Calculated properties

gaseous Te(iPr)F, name: fluoro(isopropyl)tellurium
functional: ωB97M-V//ωB97X-D3(BJ)
remark: not checked against measurements
vertical ionization energy: 8.28 eV
adiabatic ionization energy: 8.20 eV
vertical electron affinity: 0.19 eV
adiabatic electron affinity: 0.99 eV
anion vertical detachment energy: 1.89 eV

gaseous AlF3(PMe3), name: trifluoro(trimethylphosphine)aluminium
functional: PBE0-D3(BJ)//ωB97X-D3(BJ)
remark: not checked against measurements
vertical ionization energy: 10.41 eV
adiabatic ionization energy (the cation is in loosely held pieces): 8.97 eV

gaseous [ZnF2]2, name: zinc difluoride dimer
functional: B2GP-PLYP-D3(BJ)//ωB97X-D3(BJ)
vertical ionization energy: 13.20 eV

gaseous BCl3(NH3), name: amminetrichloroboron
functional: B2GP-PLYP-D3(BJ)//ωB97X-D3(BJ)
remark: not checked against measurements
vertical ionization energy: 10.41 eV
adiabatic ionization energy: 10.00 eV

gaseous TiH3(SH), name: trihydrido(sulfanyl)titanium
functional: r2SCAN-D4//ωB97X-D3(BJ)
remark: not checked against measurements
vertical ionization energy: 10.35 eV
adiabatic ionization energy (the cation is rearranged): 7.62 eV
vertical electron affinity: 1.25 eV
adiabatic electron affinity: 1.72 eV
anion vertical detachment energy: 1.92 eV

gaseous AlFCl2, name: dichlorofluoroaluminium
functional: CCSD(T)//ωB97X-D3(BJ)
vertical ionization energy: 12.43 eV
adiabatic ionization energy: 11.80 eV

gaseous SiMe2Cl2, name: dichlorodimethylsilane
functional: B2GP-PLYP-D3(BJ)//ωB97X-D3(BJ)
remark: not checked against measurements
vertical ionization energy: 10.80 eV
adiabatic ionization energy: 10.19 eV

gaseous IrCl(CO), name: carbonylchloroiridium
functional: CCSD(T)//ωB97X-D3(BJ)
remark: not checked against measurements
vertical ionization energy: 9.79 eV
adiabatic ionization energy: 9.20 eV
vertical electron affinity: 3.22 eV
adiabatic electron affinity: 3.39 eV
anion vertical detachment energy: 3.49 eV

gaseous Ru(allyl)I(CO)3, name: (allyl)tricarbonyliodoruthenium
functional: B2GP-PLYP-D3(BJ)//ωB97X-D3(BJ)
remark: not checked against measurements
vertical ionization energy: 8.25 eV
adiabatic ionization energy: 7.96 eV
adiabatic electron affinity (the anion is rearranged): 1.28 eV

gaseous InMe2(SH), name: dimethyl(sulfanyl)indium
functional: PBE0-D3(BJ)//ωB97X-D3(BJ)
remark: not checked against measurements
vertical ionization energy: 9.12 eV
adiabatic ionization energy: 8.49 eV
adiabatic electron affinity: 0.61 eV
anion vertical detachment energy: 1.42 eV

gaseous GeCl3(acac), name: (acetylacetonato)trichlorogermane
functional: PBE0-D3(BJ)//ωB97X-D3(BJ)
remark: not checked against measurements
vertical ionization energy: 9.46 eV
adiabatic ionization energy (the cation is rearranged): 8.87 eV
vertical electron affinity: 0.96 eV
adiabatic electron affinity: 1.52 eV
anion vertical detachment energy: 1.99 eV

gaseous Si(NCO), name: (isocyanato)silicon
functional: PBE0-D3(BJ)//ωB97X-D3(BJ)
remark: not checked against measurements
vertical ionization energy: 7.23 eV
adiabatic ionization energy: 7.06 eV
vertical electron affinity: 1.22 eV
adiabatic electron affinity: 1.34 eV
anion vertical detachment energy: 1.52 eV

gaseous WO(NMe2)2, name: bis(dimethylamido)oxotungsten
functional: B2GP-PLYP-D3(BJ)//ωB97X-D3(BJ)
remark: not checked against measurements
vertical ionization energy: 6.32 eV
adiabatic ionization energy: 6.29 eV
adiabatic electron affinity: 0.17 eV
anion vertical detachment energy: 1.05 eV

gaseous SnCl3(SMe), name: trichloro(methanethiolato)tin
functional: PBE0-D3(BJ)//ωB97X-D3(BJ)
remark: not checked against measurements
vertical ionization energy: 9.73 eV
adiabatic ionization energy: 9.23 eV
vertical electron affinity: 0.98 eV
adiabatic electron affinity: 2.16 eV
anion vertical detachment energy: 3.39 eV

gaseous Rh(CO), name: carbonylrhodium
functional: ωB97M-V//ωB97X-D3(BJ)
remark: not checked against measurements
vertical ionization energy: 7.88 eV
adiabatic ionization energy: 7.68 eV

gaseous TiF2Cl, name: chlorodifluorotitanium
functional: B2GP-PLYP-D3(BJ)//ωB97X-D3(BJ)
vertical ionization energy: 9.46 eV

gaseous CoCl2(PH3), name: dichloro(phosphine)cobalt
functional: PBE0-D3(BJ)//ωB97X-D3(BJ)
remark: not checked against measurements
vertical ionization energy: 9.22 eV
vertical electron affinity: 1.78 eV
adiabatic electron affinity: 2.05 eV
anion vertical detachment energy: 2.37 eV

gaseous Sc(vinyl)Cl2, name: dichloro(vinyl)scandium
functional: PBE0-D3(BJ)//ωB97X-D3(BJ)
remark: not checked against measurements
vertical ionization energy: 10.10 eV
adiabatic ionization energy (the cation is rearranged): 8.93 eV
vertical electron affinity: 0.89 eV
adiabatic electron affinity (the anion is rearranged): 1.26 eV
anion vertical detachment energy (the anion is rearranged): 1.66 eV

gaseous Mo(NtBu)2Me2, name: bis(tert-butylimido)dimethylmolybdenum
functional: B2GP-PLYP-D3(BJ)//ωB97X-D3(BJ)
remark: not checked against measurements; spin-contaminated
vertical ionization energy: 8.75 eV
adiabatic ionization energy: 8.12 eV

gaseous MoO2(OMe)2, name: dimethoxodioxomolybdenum
functional: ωB97M-V//ωB97X-D3(BJ)
remark: not checked against measurements
vertical ionization energy: 10.91 eV
adiabatic ionization energy: 10.18 eV
vertical electron affinity: 0.15 eV
adiabatic electron affinity: 1.47 eV
anion vertical detachment energy: 2.43 eV

gaseous SnEtCl3, name: trichloro(ethyl)tin
functional: B2GP-PLYP-D3(BJ)//ωB97X-D3(BJ)
remark: not checked against measurements
vertical ionization energy: 10.70 eV
adiabatic ionization energy: 9.87 eV
vertical electron affinity: 0.33 eV
adiabatic electron affinity: 1.74 eV
anion vertical detachment energy: 3.12 eV

gaseous GeH2Cl2, name: dichlorogermane
functional: ωB97M-V//ωB97X-D3(BJ)
vertical ionization energy: 11.48 eV

gaseous Ir(NMe2), name: (dimethylamido)iridium
functional: PBE0-D3(BJ)//ωB97X-D3(BJ)
remark: not checked against measurements
vertical ionization energy: 7.30 eV
vertical electron affinity: 0.73 eV
adiabatic electron affinity: 0.84 eV
anion vertical detachment energy: 1.02 eV

gaseous GaMe(OH)2, name: dihydroxo(methyl)gallium
functional: ωB97M-V//ωB97X-D3(BJ)
remark: not checked against measurements
vertical ionization energy: 11.04 eV
adiabatic ionization energy: 10.02 eV
adiabatic electron affinity: 0.14 eV
anion vertical detachment energy: 1.17 eV

gaseous GaI3, name: gallium triiodide
functional: r2SCAN-D4//ωB97X-D3(BJ)
remark: this method's mean absolute error is over its lab check's limit
vertical ionization energy: 9.01 eV

gaseous WOCl4(C2H4), name: tetrachloro(ethylene)oxotungsten
functional: PBE0-D3(BJ)//ωB97X-D3(BJ)
remark: not checked against measurements
vertical ionization energy: 10.39 eV
adiabatic ionization energy (the cation is rearranged): 9.20 eV
vertical electron affinity: 3.20 eV
adiabatic electron affinity: 3.45 eV
anion vertical detachment energy: 3.66 eV

gaseous Mg(SiH3)2, name: bis(silyl)magnesium
functional: CCSD(T)//ωB97X-D3(BJ)
remark: not checked against measurements
vertical ionization energy: 8.55 eV
adiabatic ionization energy: 8.01 eV
vertical electron affinity: 0.10 eV
adiabatic electron affinity: 0.79 eV
anion vertical detachment energy: 1.41 eV

gaseous IrBr(CO)3, name: bromotricarbonyliridium
functional: CCSD(T)//ωB97X-D3(BJ)
remark: not checked against measurements
vertical ionization energy: 9.16 eV
adiabatic ionization energy: 8.98 eV
vertical electron affinity: 1.25 eV
adiabatic electron affinity: 1.57 eV
anion vertical detachment energy: 1.97 eV

gaseous TeH(CF3), name: hydrido(trifluoromethyl)tellurium
functional: ωB97M-V//ωB97X-D3(BJ)
remark: not checked against measurements
vertical ionization energy: 9.37 eV
adiabatic ionization energy: 9.22 eV
adiabatic electron affinity: 0.65 eV
anion vertical detachment energy: 1.92 eV

gaseous Cl2O, name: dichlorine monoxide
functional: PBE0-D3(BJ)//ωB97X-D3(BJ)
remark: not checked against measurements
vertical ionization energy: 10.72 eV
vertical electron affinity: 1.20 eV
adiabatic electron affinity (the anion is much stretched): 2.66 eV
anion vertical detachment energy (the anion is much stretched): 3.85 eV

gaseous Mo(NtBu)2, name: bis(tert-butylimido)molybdenum
functional: B2GP-PLYP-D3(BJ)//ωB97X-D3(BJ)
remark: not checked against measurements; a ground state's spin is unsure
vertical ionization energy: 6.09 eV
adiabatic electron affinity: 1.11 eV

gaseous BCl2(dmp), name: dichloro(3-dimethylaminopropyl)borane
functional: PBE0-D3(BJ)//ωB97X-D3(BJ)
remark: not checked against measurements
vertical ionization energy: 9.35 eV
adiabatic ionization energy: 8.61 eV